Computed values

PBEsol run on Ag9Cu (C2/m) finished: atomic volume = 16.2 Å³ per atom
HSE06 run on tetragonal V2In (#139), (100) surface, 4.7 Å thin film finished: work function = 3.53 eV